DFT results

A 2D sheet of GaIn₃Te₄ (space group Pm, #6) (1 layer thick) was studied in r²SCAN+rVV10, where its orientationally averaged effective hole mass (harmonic average) equals 3.151 m0.